Calculated properties

crystal, symmetry, case, method, remark, result
BaSrMg4Cu2In2, P4mm, 2 + 2 superlattice, MACE-MPA-0 (machine-learned potential), -, formation enthalpy -0.17 eV atom⁻¹
AgGaS2, P3m1, -, HSE06 hybrid DFT, -, hole effective mass (harmonic mean over directions) 0.528 m₀
ordered HfAuIn0.5Ga0.5, R3m, "(1,1) superlattice", HLE16, doubtful, hole effective mass (harmonic mean over directions) 0.701 m₀
Mg-Nd-Co-Cd compound MgNd2CoCd, P4/mmm, -, PET-OMat-S (machine-learned potential), -, "single-crystal elastic constant C44 11.13 GPa; Γ-point frequency of the computational cell's topmost phonon branch 357.2 cm⁻¹; polycrystalline Poisson's ratio ν (Hill average) 0.340; longitudinal sound velocity v_l (polycrystalline) 3.335 km/s; speed of sound (shear waves, polycrystal) 1.640 km/s; Debye temperature (elastic) 181.9 K"
Os-Mn-Co-Sn compound Os2MnCoSn8, P422, "(1,1) superlattice", r2SCAN meta-GGA, -, computed band gap 0.00 eV
ZrTaNbMoS8, Cm, 1 + 1 superlattice, r2SCAN+D3(BJ), -, density 5.024 g/cm³; average distance from each atom to its closest neighbor 2.458 Å; length of lattice vector a 25.09 Å; lattice parameter b 3.346 Å; lattice constant c 5.806 Å; β (conventional cell) 103.3 degrees
ordered Ni2Al0.5Ga0.5SiGe2, P1, "(2,2) superlattice", DFT (PBEsol), -, formation enthalpy -0.37 eV atom⁻¹
BeCdMgSSe2, Pmm2, "(1,1) superlattice", r2SCAN meta-GGA, -, formation enthalpy -1.03 eV atom⁻¹